{"compound": "2×1-reconstructed Si(100) with each dimer atom terminated by one H", "system": "reaction Si-H* + MgCp2 → Si-Mg(C5H5)* + CpH (ligand exchange on a hydrogen-ended surface), periodic surface cell, 1.18 nm²", "method": "transition-state theory on HSE06-D3(BJ)//r²SCAN+rVV10", "remark": "not checked against measurements", "log10(k/s⁻¹) from the adsorbed state at 100 °C": -4.1, "log10(k/s⁻¹) from the adsorbed state at 200 °C": -0.5, "log10(k/s⁻¹) from the adsorbed state at 300 °C": 1.9, "log10(k/s⁻¹) from the adsorbed state at 400 °C": 3.5}
{"compound": "Ge (Fd-3m) with B on 3.12% of the Ge sites (1.4×10²¹ cm⁻³)", "system": "periodic array of neutral dopants, at the undoped r2SCAN lattice, no spin-orbit coupling, conduction band edge taken at L", "method": "LAK on r²SCAN geometries", "remark": "not checked against measurements", "Fermi level depth below the valence band maximum (undoped host, rigid-band approximation, same hole concentration) [eV]": 0.486, "rigid-band density of states at the Fermi level of the undoped host at the same hole concentration [per eV per cm³]": 4.9e+21}
{"compound": "H interstitial defect in the vicinity of the nitrided SiO₂/4H-SiC{0001} polar-face interface", "system": "1.2 Å into the amorphous SiO2 from interface 2, the C face, (000-1), of 4H-SiC against nitrided SiO2, bonded to 1 N at charge +1, bonded to 1 O at charge -1", "method": "TASK", "remark": "one site in one model; a metastable level in HSE06; the H stays a proton, with its electrons on the stack's own atoms; its depth differs with its charge; the same calculation in HSE06 missed its lab check", "defect level (+1/0) above EV of 4H-SiC [eV]": 1.61}
{"compound": "neutral Si atom interacting with a neutral Hg atom in vacuum", "system": "most stable electronic state found, E = 0 for the dissociated atoms", "method": "scalar-relativistic LDA", "remark": "not checked against measurements", "interaction energy at a separation of 0.25 Å [eV]": 10407.7, "interaction energy at a separation of 0.3 Å [eV]": 6671.5, "interaction energy at a separation of 0.35 Å [eV]": 4492.2, "interaction energy at a separation of 0.4 Å [eV]": 3130.6, "interaction energy at a separation of 0.45 Å [eV]": 2227.2, "interaction energy at a separation of 0.5 Å [eV]": 1613.8}